Computed values

Ti4MnFe3 (P4/mmm, #123) | r²SCAN | bulk resistivity times mean free path along the axis where the product is largest 36.4 ×10⁻¹⁶ Ω m²